linear response in r2SCAN predicts that Ti3Al (P63/mmc) has a r2SCAN electron-phonon coupling strength of 0.22.

linear response in r2SCAN gives Hf2NbTe2 (I4/mmm) a r2SCAN electron-phonon coupling strength of 0.38.

linear response in r2SCAN predicts that ErCoIn₅ (P4/mmm, #123) has a r2SCAN electron-phonon coupling strength of 0.21.